Computed values

HISS predicts that SrMn2F6(10-11) (P-31m) (10.5 Å film) has a net magnetization of 1.11 μB per atom. HSE gives a neutral Zr vacancy (14-fold site) in Zr5AgSn3 (P63/mcm) (36-atom cell, from the pure elements) (remark: doubtful: it includes the strain energy of another functional's geometry) an E_f of 2.77 eV. r²SCAN predicts that Ni3Cu(11-20) (R-3m) (4.9 Å film) (remark: doubtful: it includes the strain energy of another functional's geometry) has a surface energy σ of 2.35 J/m^2. r2SCAN+D3(BJ)+SOC predicts that the (110) surface of Ti2GeSi3 (Pmm2) (6.7 Å film) has a surface energy σ of 1.78 J/m^2. GGA-PBEsol gives neutral Fe on the Zn site in WFe4Zn (F-43m) (24-atom cell) a density of states within about 0.4 eV of the Fermi energy of 1.004 states/eV per atom, a spin polarisation near the Fermi level of -17.64 %, a net μ_spin per cell of 23.08 μB and a max. atomic spin moment ms of 2.234 μB. HISS gives ordered Cs0.5Li0.5Cl(001) (P4/nmm) (9.4 Å film) an electron affinity (EA) of 0.70 eV. r²SCAN predicts that BaYNO(100) (Pca21) (10.7 Å film) has a VBM depth below vacuum of 2.69 eV. HSEsol predicts that Zr2Ni2Sb (P4/mbm) has a calculated Eg of 0.00 eV.